Relaxed structures from a DFT study of Ti on Si's site at the perfect 60° dislocation in Si (Fd-3m)

They can include metastable forms and reference structures, such as a clean host or a free molecule. Learned potentials proposed many of the starting structures, and made any amorphous part.

The defect in the dipole's cell (Si575Ti, charge +1, net moment 1 μB), relaxed in r2SCAN:
576
Lattice="18.2425 -18.9558 -1.0481 21.6862 18.9558 0.6063 0 0 15.3992" pbc="T T T"
Si 23.817 -0.408 -0.16
Si 25.959 0.42 -0.151
Si 17.631 -2.765 -0.06
Si 19.801 -16.203 -0.006
Si 15.38 -15.434 0.008
Si 22.091 -15.404 0.013
Si 20.045 -6.727 0.048
Si 15.479 -3.6 0.004
Si 22.11 -3.564 -0.027
Si 24.323 -2.747 0.005
Si 15.605 -13.088 0.111
Si 22.263 -13.037 0.063
Si 17.818 -12.258 0.072
Si 24.54 -12.276 0.109
Si 17.876 -9.897 0.095
Si 24.59 -9.882 0.108
Si 20.091 -9.092 0.076
Si 13.495 -6.836 0.136
Si 26.845 -6.66 0.132
Si 15.638 -5.954 0.081
Si 22.259 -5.931 0.052
Si 11.299 -3.178 0.138
Si 13.528 -9.155 0.163
Si 26.848 -9.086 0.171
Si 29.102 -5.783 0.202
Si 29.123 -3.333 0.176
Si 11.328 -9.887 0.329
Si 31.543 -2.631 0.346
Si 10.893 -0.929 0.328
Si 32.199 -0.309 0.43
Si 9.127 -6.143 0.472
Si 38.781 -0.428 0.499
Si 34.469 0.399 0.498
Si 6.913 -6.784 0.593
Si 9.144 -3.857 0.58
Si 34.805 2.749 0.634
Si 4.989 -2.743 0.749
Si 30.715 3.836 0.858
Si 32.999 6.762 0.862
Si 5.43 -0.408 0.962
Si 7.707 0.311 1.034
Si 1.132 0.409 0.963
Si 30.783 6.122 0.984
Si 8.398 2.619 1.131
Si 28.596 9.865 1.126
Si 29.047 0.855 1.317
Si 10.848 3.286 1.344
Si 10.844 5.738 1.299
Si 26.453 6.802 1.33
Si 13.092 9.051 1.321
Si 26.403 9.125 1.3
Si 24.304 13.068 1.344
Si 17.688 5.907 1.44
Si 24.304 5.948 1.408
Si 13.1 6.626 1.366
Si 19.899 6.705 1.439
Si 19.844 9.069 1.404
Si 15.348 9.854 1.378
Si 22.054 9.874 1.377
Si 15.394 12.249 1.372
Si 22.099 12.235 1.392
Si 17.667 13.015 1.411
Si 24.457 15.419 1.412
Si 15.64 2.722 1.5
Si 28.605 3.116 1.452
Si 17.853 3.543 1.523
Si 17.83 15.384 1.454
Si 20.115 16.183 1.468
Si 22.308 2.736 1.57
Si 24.446 3.598 1.573
Si 13.98 -0.459 1.674
Si 20.538 -0.421 1.739
Si 16.121 0.384 1.668
Si 27.166 -0.342 1.808
Si 22.713 0.396 1.759
Si 16.454 -16.235 1.917
Si 18.709 -15.402 1.915
Si 18.757 -3.573 1.882
Si 14.38 -2.809 1.923
Si 20.943 -2.768 1.877
Si 18.908 -13.044 1.985
Si 21.152 -12.245 1.987
Si 21.209 -9.878 2
Si 16.788 -9.101 2.027
Si 23.449 -9.092 2.022
Si 16.735 -6.748 2.006
Si 23.415 -6.713 1.989
Si 18.92 -5.934 1.966
Si 25.651 -5.904 2.032
Si 12.366 -3.905 2.042
Si 25.543 -3.522 1.959
Si 27.786 -2.646 2.023
Si 14.562 -12.264 2.05
Si 14.603 -9.927 2.083
Si 27.974 -9.93 2.115
Si 30.236 -6.637 2.148
Si 12.435 -6.188 2.115
Si 32.522 -5.886 2.243
Si 10.233 -9.16 2.293
Si 32.645 -3.497 2.276
Si 34.987 -2.761 2.338
Si 31.197 0.682 2.306
Si 10.229 -6.86 2.358
Si 35.483 -0.426 2.418
Si 37.75 0.378 2.439
Si 5.866 -5.96 2.541
Si 8.126 -2.95 2.54
Si 5.939 -3.633 2.64
Si 33.93 3.614 2.638
Si 31.732 2.932 2.704
Si 10.847 -0.894 2.773
Si 34.042 5.943 2.753
Si 2.18 -0.398 2.889
Si 4.468 0.407 2.929
Si 8.567 -0.668 2.955
Si 4.939 2.744 2.986
Si 29.709 6.836 2.964
Si 29.694 9.138 3.025
Si 7.292 3.463 3.056
Si 7.415 5.853 3.091
Si 9.707 6.591 3.2
Si 11.966 9.887 3.229
Si 25.313 9.934 3.219
Si 12.162 2.623 3.327
Si 14.296 5.871 3.313
Si 27.547 6.058 3.252
Si 23.195 6.731 3.332
Si 16.49 9.065 3.313
Si 23.142 9.085 3.298
Si 18.728 9.854 3.329
Si 18.777 12.223 3.334
Si 25.347 12.261 3.252
Si 21.016 13.025 3.328
Si 14.417 3.49 3.394
Si 27.632 3.74 3.448
Si 21.014 5.914 3.374
Si 16.532 6.685 3.353
Si 21.188 15.386 3.383
Si 23.431 16.219 3.365
Si 12.695 0.304 3.503
Si 19.002 2.743 3.479
Si 25.569 2.777 3.483
Si 21.181 3.557 3.477
Si 17.226 -0.427 3.637
Si 19.39 0.396 3.636
Si 23.909 -0.409 3.709
Si 26.069 0.461 3.718
Si 19.784 -16.197 3.836
Si 15.491 -3.603 3.849
Si 22.108 -3.566 3.822
Si 17.639 -2.77 3.798
Si 15.452 -15.435 3.876
Si 22.077 -15.397 3.857
Si 22.257 -13.033 3.911
Si 17.829 -12.256 3.923
Si 17.882 -9.895 3.945
Si 20.094 -9.091 3.925
Si 20.046 -6.726 3.896
Si 15.641 -5.958 3.937
Si 22.26 -5.933 3.9
Si 11.224 -2.995 3.852
Si 24.323 -2.755 3.851
Si 15.619 -13.08 3.954
Si 24.535 -12.274 3.955
Si 24.586 -9.882 3.956
Si 13.541 -9.181 4.042
Si 26.846 -9.088 4.02
Si 13.512 -6.87 4.041
Si 26.839 -6.665 3.979
Si 29.092 -5.781 4.041
Si 29.089 -3.333 3.996
Si 11.336 -9.902 4.183
Si 31.513 -2.657 4.189
Si 32.085 -0.328 4.228
Si 9.138 -6.091 4.31
Si 34.413 0.4 4.325
Si 6.924 -6.747 4.436
Si 9.138 -3.793 4.405
Si 38.792 -0.429 4.352
Si 34.914 2.73 4.525
Si 5.012 -2.742 4.612
Si 30.796 3.786 4.717
Si 33.012 6.745 4.717
Si 1.119 0.416 4.806
Si 30.801 6.085 4.841
Si 5.527 -0.418 4.851
Si 7.874 0.29 4.971
Si 8.428 2.625 4.99
Si 28.6 9.901 4.972
Si 26.424 6.874 5.134
Si 26.395 9.182 5.128
Si 10.861 3.294 5.202
Si 10.85 5.743 5.153
Si 13.104 6.627 5.217
Si 13.094 9.05 5.172
Si 15.35 9.853 5.229
Si 22.055 9.876 5.233
Si 15.397 12.246 5.223
Si 22.101 12.238 5.247
Si 24.31 13.063 5.205
Si 17.687 5.904 5.296
Si 24.305 5.944 5.251
Si 19.899 6.703 5.298
Si 19.844 9.069 5.259
Si 17.669 13.013 5.26
Si 17.835 15.38 5.304
Si 24.471 15.419 5.275
Si 20.115 16.184 5.315
Si 15.636 2.724 5.36
Si 22.31 2.747 5.417
Si 28.733 2.992 5.36
Si 17.858 3.539 5.394
Si 24.448 3.59 5.375
Si 13.85 -0.501 5.498
Si 16.019 0.375 5.506
Si 20.55 -0.422 5.573
Si 22.71 0.402 5.574
Si 18.763 -3.575 5.736
Si 20.946 -2.768 5.726
Si 27.256 -0.336 5.692
Si 16.485 -16.236 5.794
Si 18.73 -15.405 5.783
Si 18.911 -13.045 5.841
Si 21.154 -12.245 5.842
Si 23.414 -6.713 5.84
Si 18.93 -5.934 5.818
Si 12.296 -3.732 5.806
Si 25.544 -3.52 5.806
Si 14.384 -2.809 5.762
Si 14.591 -12.274 5.907
Si 14.627 -9.948 5.943
Si 21.209 -9.877 5.853
Si 16.799 -9.096 5.879
Si 23.45 -9.093 5.874
Si 16.746 -6.742 5.858
Si 12.39 -6.057 5.931
Si 25.65 -5.903 5.882
Si 27.793 -2.655 5.87
Si 27.974 -9.926 5.965
Si 30.234 -6.63 5.991
Si 10.243 -9.135 6.13
Si 32.522 -5.885 6.091
Si 32.645 -3.496 6.121
Si 10.224 -6.833 6.196
Si 34.988 -2.764 6.184
Si 35.465 -0.427 6.245
Si 31.373 0.648 6.221
Si 37.746 0.38 6.28
Si 5.881 -5.942 6.395
Si 8.188 -2.944 6.414
Si 29.094 0.883 6.405
Si 5.982 -3.615 6.503
Si 34.01 3.627 6.499
Si 31.832 2.935 6.562
Si 34.073 5.953 6.608
Si 2.155 -0.392 6.722
Si 4.426 0.417 6.74
Si 4.929 2.749 6.825
Si 29.717 6.863 6.793
Si 8.769 -0.72 6.912
Si 7.287 3.477 6.895
Si 7.411 5.862 6.936
Si 29.705 9.163 6.86
Si 9.705 6.597 7.048
Si 27.592 3.918 7.148
Si 27.514 6.195 7.052
Si 11.965 9.893 7.076
Si 25.332 9.92 7.089
Si 25.365 12.256 7.113
Si 12.16 2.593 7.184
Si 14.406 3.481 7.249
Si 14.291 5.864 7.166
Si 21.032 5.914 7.231
Si 16.526 6.683 7.205
Si 23.214 6.73 7.182
Si 16.486 9.063 7.164
Si 23.153 9.086 7.153
Si 18.723 9.855 7.181
Si 18.773 12.224 7.186
Si 21.01 13.027 7.179
Si 21.179 15.388 7.232
Si 23.416 16.224 7.208
Si 19.045 2.749 7.349
Si 25.602 2.79 7.277
Si 12.759 0.28 7.427
Si 21.243 3.56 7.354
Si 17.228 -0.418 7.455
Si 23.833 -0.41 7.532
Si 19.406 0.398 7.469
Si 25.971 0.434 7.517
Si 17.634 -2.76 7.642
Si 19.798 -16.202 7.702
Si 22.089 -15.405 7.717
Si 20.047 -6.726 7.75
Si 15.483 -3.595 7.705
Si 22.11 -3.565 7.672
Si 24.32 -2.748 7.694
Si 15.46 -15.436 7.751
Si 15.624 -13.085 7.82
Si 22.262 -13.037 7.766
Si 17.831 -12.254 7.778
Si 24.54 -12.276 7.81
Si 17.882 -9.894 7.799
Si 24.589 -9.882 7.809
Si 20.095 -9.09 7.778
Si 13.502 -6.827 7.836
Si 26.844 -6.658 7.828
Si 15.644 -5.948 7.781
Si 22.26 -5.931 7.752
Si 29.108 -3.324 7.841
Si 11.302 -3.171 7.838
Si 13.541 -9.146 7.861
Si 26.848 -9.084 7.871
Si 29.099 -5.775 7.89
Si 11.342 -9.872 8.024
Si 31.542 -2.647 8.043
Si 10.894 -0.924 8.027
Si 32.226 -0.338 8.137
Si 9.131 -6.132 8.171
Si 38.779 -0.426 8.212
Si 34.495 0.39 8.206
Si 6.913 -6.76 8.289
Si 9.146 -3.848 8.28
Si 4.988 -2.741 8.448
Si 34.924 2.728 8.405
Si 30.815 3.844 8.499
Si 33.024 6.777 8.553
Si 5.428 -0.407 8.662
Si 7.705 0.311 8.733
Si 1.131 0.41 8.67
Si 30.813 6.133 8.674
Si 29.053 0.937 8.845
Si 8.393 2.619 8.829
Si 28.599 9.896 8.816
Si 28.672 3.19 9.034
Si 10.843 3.286 9.043
Si 10.842 5.738 8.999
Si 26.466 6.834 9.036
Si 13.091 9.052 9.021
Si 26.41 9.151 9.009
Si 24.304 13.069 9.048
Si 17.689 5.909 9.144
Si 24.33 5.957 9.113
Si 13.098 6.627 9.066
Si 19.901 6.707 9.144
Si 19.844 9.071 9.106
Si 15.347 9.854 9.079
Si 22.053 9.879 9.079
Si 15.394 12.248 9.074
Si 22.099 12.239 9.093
Si 17.666 13.016 9.113
Si 24.456 15.421 9.113
Si 15.641 2.724 9.207
Si 17.854 3.545 9.234
Si 24.597 3.611 9.232
Si 17.83 15.385 9.16
Si 20.114 16.186 9.171
Si 22.416 2.757 9.311
Si 13.981 -0.455 9.376
Si 20.552 -0.409 9.439
Si 27.224 -0.316 9.438
Si 16.122 0.387 9.371
Si 22.732 0.408 9.446
Si 18.728 -15.402 9.64
Si 18.765 -3.566 9.584
Si 25.554 -3.503 9.649
Si 14.383 -2.803 9.624
Si 20.953 -2.758 9.576
Si 16.482 -16.239 9.664
Si 18.914 -13.042 9.694
Si 21.156 -12.241 9.692
Si 21.213 -9.873 9.703
Si 16.79 -9.098 9.73
Si 23.453 -9.085 9.723
Si 16.738 -6.744 9.708
Si 23.421 -6.704 9.688
Si 18.924 -5.928 9.667
Si 25.657 -5.89 9.73
Si 12.369 -3.897 9.742
Si 27.8 -2.629 9.7
Si 14.565 -12.261 9.752
Si 14.604 -9.925 9.784
Si 27.973 -9.928 9.815
Si 30.232 -6.629 9.841
Si 12.443 -6.177 9.813
Si 32.521 -5.887 9.947
Si 31.167 0.712 9.945
Si 10.247 -9.136 9.985
Si 32.641 -3.499 9.979
Si 34.983 -2.764 10.044
Si 10.238 -6.841 10.056
Si 35.468 -0.429 10.143
Si 5.866 -5.955 10.244
Si 8.126 -2.947 10.241
Si 37.743 0.378 10.155
Si 5.938 -3.629 10.341
Si 33.93 3.621 10.343
Si 31.72 2.948 10.389
Si 10.846 -0.893 10.473
Si 34.044 5.946 10.451
Si 2.181 -0.398 10.593
Si 4.47 0.406 10.631
Si 29.733 6.906 10.634
Si 8.567 -0.666 10.654
Si 4.941 2.743 10.688
Si 29.707 9.193 10.711
Si 7.292 3.463 10.757
Si 7.415 5.853 10.792
Si 27.593 6.076 10.934
Si 9.707 6.592 10.9
Si 11.964 9.893 10.927
Si 25.319 9.935 10.931
Si 12.155 2.623 11.024
Si 14.293 5.871 11.012
Si 23.206 6.732 11.029
Si 16.487 9.066 11.014
Si 23.146 9.087 10.997
Si 18.725 9.856 11.029
Si 18.776 12.224 11.035
Si 25.349 12.263 10.958
Si 21.016 13.027 11.03
Si 14.407 3.49 11.092
Si 21.025 5.916 11.076
Si 16.528 6.686 11.053
Si 21.189 15.388 11.085
Si 23.431 16.22 11.067
Si 12.693 0.305 11.203
Si 19.027 2.745 11.179
Si 25.845 2.873 11.175
Si 21.219 3.56 11.177
Si 28.135 3.821 11.212
Si 17.23 -0.427 11.337
Si 19.395 0.397 11.334
Si 23.926 -0.374 11.394
Si 26.134 0.397 11.381
Si 15.489 -3.607 11.55
Si 22.126 -3.546 11.522
Si 17.638 -2.771 11.498
Si 24.35 -2.727 11.547
Si 19.801 -16.199 11.551
Si 15.411 -15.435 11.595
Si 22.088 -15.397 11.565
Si 22.262 -13.032 11.614
Si 17.823 -12.255 11.626
Si 17.881 -9.893 11.647
Si 20.096 -9.085 11.626
Si 20.053 -6.717 11.596
Si 15.634 -5.965 11.637
Si 22.271 -5.918 11.6
Si 11.223 -2.994 11.552
Si 15.608 -13.082 11.66
Si 24.539 -12.271 11.657
Si 24.589 -9.879 11.657
Si 13.52 -9.198 11.74
Si 26.847 -9.084 11.72
Si 13.503 -6.882 11.741
Si 26.839 -6.658 11.678
Si 29.091 -5.778 11.741
Si 29.101 -3.324 11.677
Si 11.307 -9.924 11.877
Si 31.506 -2.643 11.885
Si 31.993 -0.294 11.912
Si 9.139 -6.09 12.011
Si 34.35 0.41 12.029
Si 6.924 -6.743 12.139
Si 9.137 -3.792 12.106
Si 38.792 -0.433 12.06
Si 30.413 3.757 12.206
Si 5.014 -2.745 12.315
Si 34.85 2.74 12.25
Si 32.972 6.715 12.405
Si 1.121 0.416 12.511
Si 30.746 6.049 12.506
Si 5.531 -0.42 12.553
Si 7.876 0.289 12.672
Si 8.43 2.625 12.691
Si 28.605 9.907 12.672
Si 26.464 6.85 12.837
Si 26.409 9.164 12.83
Si 10.86 3.294 12.901
Si 10.849 5.743 12.853
Si 24.332 5.961 12.942
Si 13.102 6.629 12.916
Si 13.092 9.053 12.871
Si 15.348 9.853 12.929
Si 22.054 9.876 12.93
Si 15.395 12.246 12.925
Si 22.101 12.237 12.945
Si 24.31 13.064 12.907
Si 15.628 2.721 13.05
Si 17.685 5.903 12.992
Si 19.897 6.704 12.993
Si 19.843 9.069 12.956
Si 17.668 13.011 12.962
Si 17.833 15.377 13.007
Si 24.473 15.419 12.976
Si 20.114 16.181 13.018
Si 22.376 2.75 13.098
Si 17.848 3.537 13.077
Si 24.534 3.613 13.056
Si 13.848 -0.505 13.197
Si 16.016 0.372 13.203
Ti 27.127 2.127 13.215
Si 20.56 -0.415 13.268
Si 22.727 0.408 13.271
Si 18.766 -3.574 13.435
Si 20.952 -2.763 13.425
Si 27.227 -0.419 13.4
Si 16.47 -16.235 13.493
Si 18.721 -15.404 13.483
Si 18.91 -13.044 13.541
Si 21.154 -12.243 13.541
Si 23.419 -6.704 13.54
Si 18.928 -5.934 13.516
Si 12.291 -3.74 13.505
Si 25.555 -3.5 13.513
Si 14.38 -2.815 13.461
Si 14.557 -12.287 13.603
Si 14.609 -9.959 13.641
Si 21.211 -9.873 13.552
Si 16.785 -9.103 13.577
Si 23.454 -9.087 13.573
Si 16.742 -6.747 13.557
Si 12.383 -6.067 13.63
Si 25.659 -5.892 13.585
Si 27.841 -2.696 13.594
Si 27.975 -9.925 13.664
Si 30.233 -6.625 13.693
Si 10.229 -9.154 13.831
Si 32.52 -5.877 13.79
Si 32.639 -3.484 13.819
Si 10.217 -6.848 13.895
Si 34.983 -2.76 13.882
Si 35.438 -0.42 13.936
Si 31.267 0.659 13.926
Si 37.729 0.381 13.975
Si 5.883 -5.95 14.101
Si 8.187 -2.947 14.115
Si 33.763 3.634 14.14
Si 5.983 -3.621 14.207
Si 31.482 2.98 14.162
Si 29.028 0.966 14.332
Si 34.025 5.943 14.304
Si 2.161 -0.395 14.421
Si 4.431 0.417 14.44
Si 4.941 2.748 14.529
Si 29.697 6.832 14.486
Si 8.769 -0.723 14.613
Si 7.294 3.477 14.597
Si 7.415 5.863 14.636
Si 29.691 9.137 14.559
Si 9.708 6.598 14.748
Si 27.512 6.104 14.761
Si 23.152 9.084 14.845
Si 11.965 9.896 14.776
Si 25.335 9.911 14.783
Si 25.366 12.249 14.811
Si 12.159 2.59 14.882
Si 14.404 3.479 14.943
Si 27.678 3.807 14.883
Si 14.29 5.863 14.863
Si 21.03 5.914 14.92
Si 16.525 6.681 14.902
Si 23.213 6.728 14.874
Si 16.485 9.061 14.862
Si 18.723 9.852 14.879
Si 18.773 12.22 14.885
Si 21.011 13.022 14.878
Si 21.181 15.383 14.931
Si 23.417 16.223 14.908
Si 19.029 2.745 15.017
Si 21.223 3.556 15.009
Si 12.758 0.276 15.125
Si 25.53 2.812 15.067
Si 17.226 -0.422 15.15
Si 19.405 0.396 15.164
